Calculated properties

isolated slab with 8 metal-atom layers built from bulk P21/c ZrO2 in the (110) orientation, at -3% biaxial strain, bare; r²SCAN+rVV10 (remark: the same calculation in HSE06 missed its lab check; the k-mesh can miss a band edge); ionisation energy (from the bulk band edge, mean of both faces) 6.31 eV
Nb-doped 2H-WSe2 (P63/mmc) with 2% of W sites substituted (3.2×10²⁰ cm⁻³), bulk layered crystal, periodic array of neutral dopants, at the undoped r2SCAN+rVV10 lattice, no spin-orbit coupling; TASK on r²SCAN+rVV10 geometries (remark: the same calculation in HSE06 missed its lab check); computed change in the band gap (undoped host with as many holes in jellium) 0.002 eV
an O vacancy in amorphous In-Ga oxide (In:Ga = 1:2), Fermi level at the conduction band minimum, against ½O2; r²SCAN (remark: a learned potential made the glass; not checked against measurements); standard deviation over samples of the formation energy at the most stable site (charge +2) 0.18 eV; standard deviation over samples of the formation energy at the most stable site (charge 0) 0.15 eV
AlMe3 adsorbed on GaN(0001), with three Cl for every four top Ga atoms, coverage 0.95 per nm², reacted: split into AlC2H6Cl (with Cl from the surface, unbound) and CH3 (on Ga), 1 Al-C bond opened; ωB97M-V//r²SCAN+rVV10 (remark: not checked against measurements; the slab has an unscreened polarization field; counts from the monomer, though the vapour can be largely dimers; other products may be lower); reactive adsorption energy from the gas (negative if exothermic) -1.18 eV
thermal ALD of Ni2Si on Ni-terminated δ-Ni2Si(100) (axes b < a < c) from Ni(EtCp)2, then SiHCl3, then H2, doses: 10 Pa for 2 s then 100 Pa for 10 s then 100 Pa for 10 s, with 5 s purges; a mean-field microkinetic model on RPBE//rev-vdW-DF2 (worse than guessing on published processes) (remark: this model missed its lab check; growth from the precursor alone may be false; the model has no sink for the precursor's carbon, so any that stays limits growth; etching; that may be false, as this functional puts deposition too far uphill; the amount may depend on the film's assumed reach; etching may be this functional's error); net Ni growth per cycle (400 °C) -10 atoms/nm²; net Si growth per cycle (400 °C) -5.0 atoms/nm²
SiI3 adsorbed on Ni/Si-terminated NiSi(111); rev-vdW-DF2; net Bader charge on the adsorbate -0.15 e; work function change on adsorption (one adsorbate per 1.16 nm²) -0.02 eV; highest harmonic wavenumber of the adsorbate 381 cm-1
C2H6* → C2H5* + H* on the Si-terminated NiSi2(111) surface; RPBE//rev-vdW-DF2 (remark: the reactant is unbound in this method, so this means little); activation barrier from the adsorbed reactant 1.79 eV
the reaction Si(CH3)2(N(C(CH3)(NCH3))(CH3))* → Me-amd* + Si(CH3)2* on Cu(111), Me-amd: N,N'-dimethylacetamidinate; RPBE//rev-vdW-DF2; activation barrier from the adsorbed reactant 0.65 eV
Ru(0001) with adsorbed cyclo-CCCH2CH2CHCHCH2CH2; rev-vdW-DF2; net Bader charge on the adsorbate -0.70 e; work function change on adsorption (one adsorbate per 1.02 nm²) -1.20 eV; highest harmonic wavenumber of the adsorbate 2980 cm-1
gas-phase reaction GaH2(NEt2) → GaH3 + EtN=CHMe; CCSD(T)//PBE0-D3(BJ) (remark: not checked against measurements); activation enthalpy at 298 K (one step) 141.2 kJ/mol
amorphous InGaZnO4 of low density (5.24 g/cm³), Zn atom (neighbours O at 1.88, 2.02 and 2.22 Å; H at 1.60 Å; nearest metal Zn at 2.92 Å; 1.6 Å from the defect) at interstitial H (charge -1; as H on metal; nearest metals Zn at 1.6 Å, Zn at 2.6 Å, Ga at 2.7 Å, Zn at 3.1 Å and In at 3.1 Å); LAK on r²SCAN geometries (remark: such values missed their lab check; a learned potential made the glass; usually not the lowest form at this charge); quadrupole coupling C_Q of ⁶⁷Zn 32.0 MHz; field-gradient asymmetry η 0.64
monoclinic HfO2(-111) ALD starting surface with 2.3 terminal hydroxyls and 2.3 bridging hydroxyls (OH) per nm², reaction O-H* + Mo(NtBu)2(NMe2)2 → O-Mo(NtBu)2(NMe2)* + HNMe2 (first ligand exchange), 1.31 nm² cell; RPBE//r²SCAN+rVV10 (remark: not checked against measurements); adsorption energy before reaction (negative if bound) 1.84 eV; reaction energy (from the separated reactants to the separated products) 1.27 eV; reaction energy (from the separated reactants to the separated products, at the best site found) 0.06 eV; reaction energy (from the separated reactants to the adsorbed products, before desorption) 1.86 eV; desorption energy of the gaseous product -0.59 eV
cyclo[CH(SiCl)CHCHCHCH] adsorbed on silicon-terminated C54-TiSi2(111); rev-vdW-DF2 (remark: some starts fell apart, so it may be short-lived); shortest bond from adsorbate Si to surface Ti 2.47 Å; shortest bond from adsorbate Si to surface Si 2.54 Å; Cl-Si bond length within the adsorbate 2.12 Å; Si-C bond length within the adsorbate 1.97 Å; longest C-C bond length within the adsorbate 1.48 Å
CH3C* → CH2C* + H* on N/Ti-terminated TiN(100); rev-vdW-DF2 (remark: this method missed its lab check; the saddle has no imaginary mode on a rigid slab); activation barrier from the adsorbed reactant 0.96 eV
gaseous HfCl(NH2)3, name: triamidochlorohafnium; binary-encounter-Bethe (BEB) theory on Hartree-Fock orbitals with an ωB97M-V threshold (remark: not checked against measurements; Hartree-Fock's electronic state may differ from DFT's); peak total electron-impact ionization cross section 14.8 Å²; electron energy at the peak of the ionization cross section 76 eV
undercoordinated In with one dangling bond, two bonds to P and one to O near the interface of Al2O3-capped, In-terminated InP(001), 0.5 Å into the InP from interface 1, the upper cation-terminated (001) face of InP against Al2O3, total charge 0, reaction: In• + H2 → In-H + H; RPBE + transition-state theory with a kT/h prefactor (remark: one path at one site in one model; the released atom ends up bonded, not free; not checked against measurements); log10 of the zero-point-corrected forward rate per second (at 125 °C) -2.3; log10 of the zero-point-corrected forward rate per second (at 400 °C) 4.2
defective monoclinic Hf0.25Zr0.75O2 (P21/c) containing non-charge-compensated O vacancies, 6.25% of O sites, stress-free, one quasi-random Zr24Hf8O60 cell; r²SCAN+rVV10; monoclinic angle 98.8 degrees; volume per cation site 34.56 Å³
vertical heterostructure of two MoS2 layers beneath one WS2 layer, arranged AbA BaB AcA from the bottom up, sites lettered from the bottom, anions in capitals, strained to a common lattice; rev-vdW-DF2 (remark: not checked against measurements); spacing between the facing atomic planes of layers 1 and 2 (from the bottom) 3.041 Å; spacing between the facing atomic planes of layers 2 and 3 (from the bottom) 3.039 Å
gaseous SiCl2Br⁻, singlet, anion of: bromodichlorosilyl radical; ωB97X-D3(BJ); Si-Cl distance (center to ligand) 2.180 Å; Si-Br distance 2.375 Å; Br-Si-Cl angle 97 degrees; Cl-Si-Cl angle 97 degrees
non-crystalline In–Ga–Zn oxide with [In]:[Ga]:[Zn] = 1:1:4, O atom (bonded to 1 In, 1 Ga and 1 Zn; 2.57 Å from the defect) at interstitial H (charge -1; as H on metal; nearest metals Ga at 1.6 Å, In at 2.2 Å, Zn at 2.5 Å, In at 3.4 Å and Ga at 3.5 Å); HSE06 on r²SCAN geometries (remark: such values missed their lab check; a learned potential made the glass; usually not the lowest form at this charge; includes a lasting rearrangement of the glass); quadrupole coupling C_Q of ¹⁷O 5.50 MHz
non-crystalline In–Ga–Zn oxide with [In]:[Ga]:[Zn] = 2:1:1, In atom (bonded to 6 O; 3.87 Å from the defect) at an O vacancy holding two H (charge 0; as two H on metals; the missing O was bonded to 2 Ga and 1 Zn; nearest metals Ga at 1.9 Å, Zn at 1.9 Å, Ga at 2.2 Å, Ga at 2.8 Å and In at 3.6 Å); LAK on r²SCAN geometries (remark: such values missed their lab check, which had only other elements; a learned potential made the glass; includes a lasting rearrangement of the glass; the sign means little, as η is near 1); quadrupole coupling C_Q of ¹¹⁵In 138 MHz
fluorine substituting for oxygen in amorphous indium gallium zinc oxide (In:Ga:Zn = 2:1:2); HSE06 (relaxed in HSE06) (remark: a learned potential made the glass; not checked against measurements; the sites that gave a value needn't be typical); standard deviation over sites of the reaction energy of filling the O vacancy (from ½F2, charge 0 when empty and +1 when filled, Fermi level at the conduction band minimum) 0.40 eV
neutral Mg atom interacting with a neutral Sb atom in vacuum, lowest electronic state found, relative to the separate atoms; scalar-relativistic Hartree-Fock (remark: not checked against measurements); interaction energy (0.2 Å apart) 10876.5 eV; interaction energy (0.25 Å apart) 6704.8 eV; interaction energy (0.3 Å apart) 4456.8 eV; interaction energy (0.35 Å apart) 3113.0 eV; interaction energy (0.45 Å apart) 1591.7 eV; interaction energy (0.5 Å apart) 1174.4 eV
diffusion of the Co self-interstitial along the coincidence interface of B20 CoSi(001) with bcc Ta(110), matched at 6:15 surface cells, rotated by 1°, Ta strained by 2.7% and -3.2%; RPBE (remark: the same calculation in r2SCAN missed its lab check; an idealized interface; a path might leave an antisite behind; not relaxed in its magnetic state; the interface was relaxed in a higher electronic state); migration barrier (along [100]) 2.52 eV; migration barrier (along [010]) 2.66 eV; migration barrier in the easiest direction minus the bulk's 1.30 eV; migration barrier in the easiest direction minus the bulk's, plus the segregation energy -2.72 eV
OH-terminated 4H-SiC(0001) (one OH per surface Si atom), reaction O-H* + MoCl5 → O-MoCl4* + HCl, 0.98 nm² cell; HSE06-D3(BJ)//r²SCAN+rVV10 with a ωB97M-V cluster correction (remark: not checked against measurements; on the hexagonally stacked one of this polytype's two terraces); reaction energy (from the separated reactants to the adsorbed products) -0.83 eV; reaction energy (from the separated reactants to the separated products) -0.52 eV; desorption energy of the gaseous product 0.30 eV
Si3Ge (P-4m2) with B on 6.25% of the Ge sites (7.5×10²⁰ cm⁻³), ordered alloy, periodic array of neutral dopants, at the undoped r2SCAN lattice, no spin-orbit coupling; HSE06 on r²SCAN geometries (remark: this method missed its lab check); optical effective mass along c (undoped host with as many holes in rigid bands) 0.347 m_e; optical effective mass perpendicular to c (undoped host with as many holes in rigid bands) 0.349 m_e
antipolar orthorhombic (Pbca) ZrO2 with Mg on 3.12% of the cation sites and compensating vacancies on 1.56% of the O sites, clamped to the polar phase's (001) plane at +3% biaxial strain, in its own lowest orientation, one quasi-random Zr31MgO63 cell; r²SCAN (remark: not checked against measurements); shortest edge of the pseudocubic cell 4.927 Å; middle edge of the pseudocubic cell 5.222 Å; longest edge of the pseudocubic cell 5.435 Å
one N atom replacing one O atom in amorphous In-Zn oxide (In:Zn atomic ratio 1:3), at an O site originally bonded to Zn at 1.95 Å, Zn at 1.98 Å, Zn at 2.01 Å, In at 2.22 Å, Fermi level at the conduction band minimum, against ½N2 and ½O2; r²SCAN (remark: a learned potential made the glass; not checked against measurements, and a related check on crystals missed; one site in one model; the holes would rather be in the valence band); formation energy (charge +1) 5.60 eV
wurtzite BeO, stress-free, space group P63mc; r²SCAN+rVV10 (remark: not checked against measurements; the wurtzite cell's phonons weren't tested); mean bond length of Be 1.645 Å; effective coordination number of Be 4
V_O+H complex in a-GaZnO with Ga:Zn = 5:1, mean over sites; HSE06 (relaxed in HSE06) + transition-state theory with r²SCAN prefactors (remark: a learned potential made the glass; not checked against measurements); log10 of the lowest-barrier hop's rate per second (charge +1, H moves among the metals, at 100 °C) -7.0; log10 of the lowest-barrier hop's rate per second (charge +1, H moves among the metals, at 250 °C) -1.2; log10 of the lowest-barrier hop's rate per second (charge +1, H moves among the metals, at 400 °C) 2.0
the 180° domain wall on (10-10) in wurtzite Al0.741Ca0.130Si0.130N, the zigzag inversion boundary IDB*, one random arrangement of 216 sites; r²SCAN+rVV10; mean bond length of Al (inside a domain) 1.908 Å; mean bond length of Ca (inside a domain) 2.234 Å; mean bond length of Si (inside a domain) 1.787 Å; mean bond length of Al (at the wall) 1.902 Å; mean bond length of Ca (at the wall) 2.262 Å; mean bond length of Si (at the wall) 1.783 Å
ZnEt2 adsorbed on Ge(100)-(2×1), with one Cl on each dimer atom, coverage 0.78 per nm², intact; r²SCAN+rVV10 (remark: not checked against measurements; at best metastable, as a reacted form is lower in r2SCAN+rVV10); adsorption energy (negative if bound) -0.44 eV